Q: What does r²SCAN give for Mg at the Σ11 (332) symmetric tilt grain boundary about [1$\bar{1}$0] in bcc Mo (substituting for Mo 3.8 Å from the boundary plane, one solute atom per 0.93 nm²) (remark: this method missed its lab check)?
A: The segregation energy ΔE$_{seg}$ from a bulk Mo substitutional site (negative if bound) is 0.02 eV.

Q: What does r2SCAN+rVV10 give for the etch step (*N)2(*NH)SiF + H2O(g) → (*N)(*NH)SiF(OH) + *NH (H2O breaking the Si-N back bond (to *N)) on β-Si$_{3}$N$_{4}$(0001) (OH: 6.0 nm⁻², NH: 6.0 nm⁻²) (1.50 nm² cell) (remark: the surface is metastable, as it has a lower form)?
A: The newly formed Si–O bond distance in the product state is 1.65 Å and the newly formed N–H bond distance in the product state is 1.01 Å.

Task: estimate the rev-vdW-DF2//r2SCAN+rVV10 result for the reaction O-H* + Ru(EtCp)2 → O-Ru(EtCp)* + EtCpH (Ru(EtCp)2 = bis(ethylcyclopentadienyl)ruthenium) at a full inhibitor layer of butylphosphonic acid (bound by BuPO3H2 + OH* → PC4H10O3* + H2O; 1.4 per nm²) on amorphous WO$_{3}$ with 4.1 OH/nm² (model of the native oxide on W) (1.46 nm² cell) (remark: not checked against measurements; one patch of a glass that a learned potential made).
Answer: reaction energy from the separated reactants to the adsorbed products 0.34 eV

Q: What does rev-vdW-DF2 give for a SiCl$_{3}$N(CH$_{3}$)$_{2}$ surface species on tetragonal MoSi$_{2}$(110) with Mo and Si in the outermost layer?
A: The smallest bond length between N of the adsorbate and Mo of the surface is 2.40 Å, the shortest bond between an Si atom of the adsorbate and an Si atom of the surface is 2.40 Å, the smallest bond length between Cl of the adsorbate and Mo of the surface is 2.54 Å, the d_C–N of the adsorbed species is 1.49 Å, the d_N–Si of the adsorbed species is 1.88 Å and the d$_{max}$(Si-Cl) within the adsorbate is 2.46 Å.

Task: estimate the RPBE//r2SCAN+rVV10 result for the reaction HCl(g) → HCl(surface, split or whole) on Si(111) terminated with 1 ML H (one per top Si atom) and loaded with 1.7 HCl/nm² (1.15 nm² cell) (remark: r2SCAN+rVV10 missed its lab check on metals; a rebuilt layer, which a real surface needn't reach).
Answer: mean reaction energy between zero coverage and this coverage 0.06 eV and average reaction energy from 0.9 per nm² to this coverage 0.10 eV

Task: estimate the ωB97M-V/C-PCM//B3LYP-D4 result for the aqueous cleavage of the Si-Cl bond of SiCl3-Cl by HF2⁻ (3 further explicit waters, etchant at 1 mol/L, associative path) (remark: this method missed its lab check).
Answer: free energy of the pre-reaction complex with respect to the isolated reactants at 25 °C 37.3 kJ mol⁻¹, first transition-state free energy referenced to the reactants at infinite separation (silicon–fluorine bond formation, 25 °C) 46.2 kJ mol⁻¹, G$_{rel}$ of the intermediate (adduct, 25 °C, separated reactants as reference) -26.6 kJ mol⁻¹, Gibbs free energy change ΔG on going from the separated reactants to the second TS (Si–Cl scission) at 25 °C -18.7 kJ mol⁻¹ and product-complex free energy at 25 °C, referenced to the free reactants -83.9 kJ mol⁻¹

Q: What does PBEsol ΔSCF on r2SCAN+rVV10 geometries give for a Cl atom (bonded to 3 Cu of the surface; one of 2 alike) of reacted CCl4 (split into CCl2 (on Cu) and 2 × Cl (on Cu)) on adsorbate-free Cu (111) facet (coverage 1.14 per nm²) (remark: not checked against measurements; other products may be lower)?
A: The BE(Cl 2p3/2) + Φ(adsorbate-free surface) − BE(Cl 2p3/2, Cl bonded to C in CCl$_{4}$ gas) is -3.54 eV.

Task: estimate the ωB97M(2)//PBE0-D3(BJ) result for the gas-phase reaction MnCp(CO)2(PH3) → MnCp(CO)(PH3) + CO (remark: this method missed its lab check; far from the other functionals).
Answer: bond dissociation enthalpy, ΔH_298 308.8 kJ mol⁻¹

Task: estimate the ωB97M-V/SMD//B3LYP-D4 result for rupture of the Si–O linkage of Si(OSiH$_{3}$)$_{2}$F-OSiH$_{3}$ (a molecular model of SiO$_{2}$) on attack by HF together with H$_{3}$PO$_{4}$ in water (3 further explicit waters, etchant at 1 mol/L, its parts already together, associative path) (remark: this method missed its lab check).
Answer: ΔG‡ at 25 °C (maximum rise in G from the reactants or any prior minimum) 60.0 kJ mol⁻¹ and decadic logarithm of the Eyring–Polanyi rate per bond in s⁻¹ at 25 °C with the pre-formed etchant complex at 1 mol dm⁻³ 2.3

Task: estimate the DFT-LDA result for wurtzite-structure GaN with 16.7% of its cation sites occupied by B (stress-free, one quasi-random Ga40B8N48 cell) (remark: the same calculation in r2SCAN+rVV10 missed its lab check).
Answer: basal-plane high-frequency permittivity ε$_{∞}$,11, 3 ∥ c 5.60 and ε$_{∞}$,∥ 5.82

Task: estimate the r2SCAN+rVV10//rev-vdW-DF2 result for the reaction NH2NH* → NH2* + NH* on Ir(211) (remark: the same calculation in rev-vdW-DF2 missed its lab check).
Answer: activation barrier relative to the adsorbed reactant 0.80 eV

Q: What does LAK on r2SCAN geometries give for a Zn atom (bonded to 3 O; to 4 O without the defect; 3.90 Å from the defect) at an O vacancy (charge 0; the missing O was bonded to 4 Zn; nearest metals Zn at 1.5 Å, Zn at 1.6 Å, Zn at 2.3 Å, Zn at 2.4 Å and Zn at 3.6 Å) in amorphous Ga-Zn oxide (Ga:Zn = 1:5) (remark: such values missed their lab check; a learned potential made the glass)?
A: The QCC C_Q for Zn-67 is 46.0 MHz.

Task: estimate the TASK on r2SCAN+rVV10 geometries result for a wurtzite Al$_{0.67}$Sc$_{0.33}$N(0001) film sandwiched between Ti-terminated TiN(111) electrodes under short-circuit conditions (8 cation planes thick, ordered alloy with zigzag chains of the rarer cation, rock-salt TiN strained to fit the film, single domain, with 1/3 N added for each outermost cation at its top interface) (remark: not checked against measurements; the electrode is strained by up to 5.6%; an interface reacted; carriers spilled into the film in r2SCAN+rVV10, so barriers and fields reflect a pinned band edge, not the interface).
Answer: up-minus-down polarization difference in n-type SBH, averaged over both electrodes 0.51 eV

Q: What does HSE06 + Boltzmann transport with a constant mean free path give for La$_{4}$Al$_{5}$Br$_{2}$ [Cmmm, No. 65] (r2SCAN structure, axes c < a < b) (remark: not checked against measurements)?
A: The transverse ordinary magnetoresistance Δρ/ρ$_{0}$ (three-axis mean, B × mean free path = 100 T·nm) is 3.5 %, the transverse ordinary magnetoresistance Δρ/ρ$_{0}$ (three-axis mean, B × mean free path = 1000 T·nm) is 80 %, the longitudinal orbital magnetoresistance Δρ/ρ at Bℓ = 100 T nm, averaged over three axes is 1.7 % and the longitudinal orbital magnetoresistance Δρ/ρ at Bℓ = 1000 T nm, averaged over three axes is 27 %.

Task: estimate the r2SCAN molecular dynamics result for a recoiling Si atom in SiC [P6$_{3}$mc, No. 186] (4H polytype, on one of the polytype's inequivalent sites, bonded to 4 C, 192-atom cell at 0 K, kicked along [0.83 -1 0.17 -0.06], 51° from pointing at a bonded neighbour, on a line that passes 0.6 Å from the C atom 3.6 Å ahead, one trajectory after a recoil of 51.4 eV).
Answer: displacement of the primary knock-on atom from its lattice site at 415.77 fs 3.11 Å

Task: estimate the RPBE + a Boltzmann size-effect model result for α-ThSi2-type LaSi2 [I41/amd] (averaged over orientations, single crystal with fully diffuse surfaces) (remark: not checked against measurements; its bulk resistivity comes from a calculation that missed its lab check).
Answer: ρ(295 K) of a square wire, w = h = 5 nm 52.1 μΩ-cm, ρ(295 K) of a square wire, w = h = 10 nm 38.2 μΩ-cm, ρ(295 K) of a square wire, w = h = 20 nm 31.4 μΩ-cm and ρ(295 K) of a square wire, w = h = 50 nm 27.5 μΩ-cm